DFT results

formula & case & method & remark & result \\
\hline
non-crystalline In-Zn oxide of metal composition In:Zn = 1:2 & In atom (bonded to 5 O; 3.79 Å from the defect) at an O vacancy holding one H (charge -1; as H on metal; the missing O was bonded to 2 In and 2 Zn; nearest metals Zn at 1.9 Å, In at 2.1 Å, Zn at 2.4 Å, In at 2.5 Å and Zn at 2.9 Å) & r2SCAN & such values missed their lab check, which had only other elements; a learned potential made the glass; it may ionize in a larger cell; metals trap two of the electrons, and in HSE06 such forms are almost never as stable as charge +1; includes a lasting rearrangement of the glass & C_Q (e²qQ/h) of ¹¹⁵In 153 MHz; quadrupolar asymmetry parameter η$_{Q}$ 0.17 \\
non-crystalline In-Zn oxide of metal composition In:Zn = 1:1 & In atom (bonded to 5 O; 2.83 Å from the defect) at interstitial H (charge +1; as a hydroxyl; nearest metals Zn at 2.5 Å, Zn at 2.6 Å, Zn at 2.6 Å, In at 2.6 Å and In at 2.8 Å) & LAK on r2SCAN geometries & such values missed their lab check, which had only other elements; a learned potential made the glass; the sign means little, as η is near 1 & C_Q (e²qQ/h) of ¹¹⁵In -250 MHz \\
amorphous In-Ga oxide (In:Ga = 3:1) & In atom (bonded to 6 O; 3.96 Å from the defect) at interstitial H (charge -1; as H on metal; nearest metals In at 1.8 Å, In at 1.9 Å, In at 3.0 Å, In at 3.1 Å and In at 3.1 Å) & LAK on r2SCAN geometries & such values missed their lab check, which had only other elements; a learned potential made the glass; usually not the lowest form at this charge & C_Q (e²qQ/h) of ¹¹⁵In 143 MHz \\
non-crystalline In-Zn oxide of metal composition In:Zn = 5:1 & In atom (bonded to 4 O; 3.47 Å from the defect) at an O vacancy holding two H (charge 0; as two H on metals; the missing O was bonded to 3 In; nearest metals In at 1.8 Å, In at 2.2 Å, In at 2.3 Å, In at 3.1 Å and In at 3.3 Å) & r2SCAN & such values missed their lab check, which had only other elements; a learned potential made the glass; includes a lasting rearrangement of the glass & C_Q (e²qQ/h) of ¹¹⁵In -253 MHz; quadrupolar asymmetry parameter η$_{Q}$ 0.74 \\
a-In–Ga–Zn–O with cation ratio In:Ga:Zn = 2:1:3 & In atom (bonded to 6 O; to 5 O without the defect; 3.64 Å from the defect) at interstitial H (charge -1; as a hydroxyl; nearest metals Zn at 2.5 Å, Ga at 2.7 Å, Zn at 2.7 Å, In at 2.9 Å and In at 2.9 Å) & r2SCAN & such values missed their lab check, which had only other elements; a learned potential made the glass; it may ionize in a larger cell; metals trap two of the electrons, and in HSE06 such forms are almost never as stable as charge +1; includes a lasting rearrangement of the glass & C_Q (e²qQ/h) of ¹¹⁵In -171 MHz; quadrupolar asymmetry parameter η$_{Q}$ 0.71 \\
a-In–Ga–Zn–O with cation ratio In:Ga:Zn = 3:1:1 & In atom (bonded to 5 O at 2.06 to 2.17 Å), defect-free, quenched sample 5 & r2SCAN & such values missed their lab check, which had only other elements; a learned potential made the glass; the sign means little, as η is near 1 & C_Q (e²qQ/h) of ¹¹⁵In -181 MHz; quadrupolar asymmetry parameter η$_{Q}$ 0.97 \\
a-In–Ga–Zn–O with cation ratio In:Ga:Zn = 3:1:2 & In atom (bonded to 5 O; 3.41 Å from the defect) at an O vacancy with one H 2.8 Å away (charge -1; as H on metal; the missing O was bonded to 1 In, 1 Ga and 2 Zn; the metals nearest to the vacant site are Ga at 1.5 Å, In at 1.8 Å, Zn at 2.7 Å, Zn at 2.9 Å and Zn at 3.0 Å) & r2SCAN & such values missed their lab check, which had only other elements; a learned potential made the glass; it may ionize in a larger cell; metals trap two of the electrons, and in HSE06 such forms are almost never as stable as charge +1; the sign means little, as η is near 1 & C_Q (e²qQ/h) of ¹¹⁵In -145 MHz; quadrupolar asymmetry parameter η$_{Q}$ 0.97 \\
a-In–Ga–Zn–O with cation ratio In:Ga:Zn = 2:1:2 & In atom (with a share of the trapped electrons; neighbours O at 2.19, 2.19, 2.25 and 2.29 Å; nearest metal In at 2.85 Å; 1.97 Å from the defect) at an O vacancy holding one H (charge -1; as H on metal; the missing O was bonded to 2 In and 2 Zn; nearest metals In at 2.0 Å, Zn at 2.0 Å, In at 2.1 Å, Zn at 2.3 Å and Ga at 3.4 Å) & HSE06 on r2SCAN geometries & such values missed their lab check, which had only other elements; a learned potential made the glass; it may ionize in a larger cell; metals trap two of the electrons, and in HSE06 such forms are almost never as stable as charge +1 & C_Q (e²qQ/h) of ¹¹⁵In 237 MHz; quadrupolar asymmetry parameter η$_{Q}$ 0.76 \\
amorphous In2O3 & In atom (bonded to 4 O; to 5 O without the defect; 2.19 Å from the defect) at an O vacancy with one H 3.8 Å away (charge -1; as H on metal; the missing O was bonded to 3 In; the metals nearest to the vacant site are In at 1.8 Å, In at 1.9 Å, In at 2.2 Å, In at 3.5 Å and In at 3.5 Å) & HSE06 on r2SCAN geometries & such values missed their lab check, which had only other elements; a learned potential made the glass; it may ionize in a larger cell; metals trap two of the electrons, and in HSE06 such forms are almost never as stable as charge +1 & C_Q (e²qQ/h) of ¹¹⁵In -393 MHz \\
amorphous In-Ga-Zn oxide (In:Ga:Zn = 4:1:1) & In atom (with a share of the trapped electrons; neighbours O at 2.18, 2.19, 2.23 and 2.56 Å; nearest metal In at 2.95 Å; 1.73 Å from the defect) at an O vacancy with one H 3.5 Å away (charge -1; as H on metal; the missing O was bonded to 2 In and 1 Ga; the metals nearest to the vacant site are In at 1.7 Å, In at 1.8 Å, In at 2.1 Å, In at 3.0 Å and In at 3.6 Å) & HSE06 on r2SCAN geometries & such values missed their lab check, which had only other elements; a learned potential made the glass; it may ionize in a larger cell; metals trap two of the electrons, and in HSE06 such forms are almost never as stable as charge +1 & C_Q (e²qQ/h) of ¹¹⁵In 200 MHz; quadrupolar asymmetry parameter η$_{Q}$ 0.64 \\
non-crystalline In-Zn oxide of metal composition In:Zn = 2:1 & In atom (bonded to 4 O; 3.70 Å from the defect) at an O vacancy holding two H (charge 0; as two H on metals; the missing O was bonded to 4 In; nearest metals In at 1.7 Å, In at 2.4 Å, In at 2.4 Å, In at 2.8 Å and Zn at 3.7 Å) & LAK on r2SCAN geometries & such values missed their lab check, which had only other elements; a learned potential made the glass; includes a lasting rearrangement of the glass & C_Q (e²qQ/h) of ¹¹⁵In 322 MHz \\
a-In–Ga–Zn–O with cation ratio In:Ga:Zn = 2:3:1 & In atom (bonded to 5 O at 2.04 to 2.14 Å), defect-free, quenched sample 4 & HSE06 on r2SCAN geometries & such values missed their lab check, which had only other elements; a learned potential made the glass & C_Q (e²qQ/h) of ¹¹⁵In 187 MHz \\
non-crystalline In-Ga oxide of metal composition In:Ga = 2:1 & In atom (bonded to 5 O at 2.00 to 2.18 Å) (the lower in coupling of 2 such), defect-free, quenched sample 8 & HSE06 on r2SCAN geometries & such values missed their lab check, which had only other elements; a learned potential made the glass & C_Q (e²qQ/h) of ¹¹⁵In 147 MHz \\
a-In–Ga–Zn–O with cation ratio In:Ga:Zn = 3:2:1 & In atom (bonded to 7 O; 3.92 Å from the defect) at interstitial H (charge -1; as a hydroxyl; nearest metals In at 2.4 Å, Zn at 2.4 Å, In at 2.5 Å, Ga at 2.6 Å and In at 3.1 Å) & LAK on r2SCAN geometries & such values missed their lab check, which had only other elements; a learned potential made the glass; metals trap two of the electrons, and in HSE06 such forms are almost never as stable as charge +1 & C_Q (e²qQ/h) of ¹¹⁵In 169 MHz \\
non-crystalline In-Ga oxide of metal composition In:Ga = 1:1 & In atom (bonded to 5 O; 3.86 Å from the defect) at interstitial H (charge -1; as a hydroxyl; nearest metals In at 2.4 Å, Ga at 2.6 Å, In at 2.8 Å, Ga at 3.1 Å and Ga at 3.3 Å) & r2SCAN & such values missed their lab check, which had only other elements; a learned potential made the glass; metals trap two of the electrons, and in HSE06 such forms are almost never as stable as charge +1 & C_Q (e²qQ/h) of ¹¹⁵In -165 MHz; quadrupolar asymmetry parameter η$_{Q}$ 0.32 \\
non-crystalline In-Ga oxide of metal composition In:Ga = 1:2 & In atom (bonded to 6 O; 3.88 Å from the defect) at an O vacancy (charge +2; the missing O was bonded to 1 In and 2 Ga; nearest metals Ga at 2.1 Å, In at 2.1 Å, Ga at 2.2 Å, Ga at 2.6 Å and Ga at 3.4 Å) & r2SCAN & such values missed their lab check, which had only other elements; a learned potential made the glass & C_Q (e²qQ/h) of ¹¹⁵In 105 MHz; quadrupolar asymmetry parameter η$_{Q}$ 0.74 \\
amorphous In-Ga-Zn oxide (In:Ga:Zn = 10:1:1) & In atom (bonded to 5 O; 3.17 Å from the defect) at interstitial H (charge -1; as H on metal; nearest metals In at 1.8 Å, Zn at 2.2 Å, In at 2.8 Å, In at 3.2 Å and In at 3.2 Å) & r2SCAN & such values missed their lab check, which had only other elements; a learned potential made the glass; usually not the lowest form at this charge; includes a lasting rearrangement of the glass & C_Q (e²qQ/h) of ¹¹⁵In 241 MHz; quadrupolar asymmetry parameter η$_{Q}$ 0.40 \\
amorphous InGaZnO4 & In atom (bonded to 5 O; 3.54 Å from the defect) at an O vacancy with one H 4.0 Å away (charge -1; as H on metal; the missing O was bonded to 1 In, 1 Ga and 1 Zn; the metals nearest to the vacant site are Ga at 1.4 Å, In at 1.7 Å, Zn at 2.2 Å, Zn at 3.3 Å and In at 3.5 Å) & r2SCAN & such values missed their lab check, which had only other elements; a learned potential made the glass; metals trap two of the electrons, and in HSE06 such forms are almost never as stable as charge +1 & C_Q (e²qQ/h) of ¹¹⁵In -186 MHz; quadrupolar asymmetry parameter η$_{Q}$ 0.59 \\